First-principles data

hydroxyl-covered α-Al2O3(0001) surface bearing 15.3 bridging OH groups nm⁻², reaction O-AlMeCl* + O3 → O-AlCl(OOOMe)* (oxidant's insertion; following O-H* + AlMe2Cl → O-AlMeCl* + CH4; the grafted Al is bonded to one O and two OH of the surface), in-plane supercell area 1.37 nm² by r²SCAN+rVV10 (remark: the saddle covers only a later part of the step) → net Bader charge of the reacting Al atom at the saddle point 2.58 e, net Bader charge of the reacting C atom at the saddle point -0.06 e
bare Cu(100) surface, reaction AlMe3 → AlMe2* + Me* (dissociative adsorption), in-plane supercell area 1.01 nm² by r²SCAN+rVV10 (remark: the saddle may be that of another motion) → net Bader charge of the reacting Al atom at the saddle point 2.04 e, net Bader charge of the reacting C atom at the saddle point -0.39 e